crystal	symmetry	functional	shortest bond length from Mo to its first coordination sphere [angstrom]	maximum distance from Mo to its first-shell neighbors [angstrom]
Au₅Mo	P2/m	PBEsol	2.788	2.938
MoSeTe	Pm	r2SCAN+D3(BJ)	2.521	2.880
WMo2Te6	C2/m	r2SCAN+rVV10	2.591	3.127
ZrMo2SnSe8	P2/m	r2SCAN+rVV10	2.587	2.596